Calculated properties

Task: estimate the hybrid DFT (HSE06) result for hexagonal WTa3Te8 in P-6m2, No. 187 (at a pressure of 2 GPa).
Answer: calculated band gap 0.00 eV

Task: estimate the hybrid DFT (HSE06) result for monoclinic CaPb3Ge2O8 in C2, No. 5 (ε_[010] = +1%, uniaxial).
Answer: calculated band gap 4.01 eV

Task: estimate the mBEEF result for Cs6OSe2 in P-3m1 (at 1 GPa).
Answer: calculated band gap 2.55 eV

Q: What does DFT (PBEsol) give for monoclinic Li2CdGeS3Se in Cm, No. 8?
A: The calculated band gap is 1.86 eV.

In the lab, unstrained As2SeTe2 (amorphous) shows an optical gap of 0.83 eV (298 K, glass; edge at 15% transmission, 0.178 cm thick (absorption about 8 cm-1), optical transmission).
Task: estimate the r²SCAN+rVV10 result for As2SeTe2 in R-3m (on the lattice of Sc2SeTe2).
Answer: calculated band gap 0.54 eV

Task: estimate the LDA (VWN) result for Zr2IrRh3 in R-3m.
Answer: calculated band gap 0.00 eV

Q: What does hybrid DFT (HSE06) give for orthorhombic CrAs2 in Pnn2, No. 34?
A: The calculated band gap is 0.00 eV.

Task: estimate the PBEsol+SOC result for monoclinic Li5RuO4 in C2/m, No. 12.
Answer: calculated band gap 0.31 eV

Q: What does hybrid DFT (HSE06) give for orthorhombic TaNiGa in Cmcm, No. 63 (-3% equibiaxial strain in (010))?
A: The calculated band gap is 0.00 eV.

Task: estimate the DFT (PBEsol) result for TaWNi12Ga2 in I4/mmm.
Answer: calculated band gap 0.00 eV

Task: estimate the DFT (r2SCAN) result for EuAgAl3 in I4mm.
Answer: calculated band gap 0.00 eV

Q: What does AM05 give for V6NiPd in Pm-3?
A: The calculated band gap is 0.00 eV.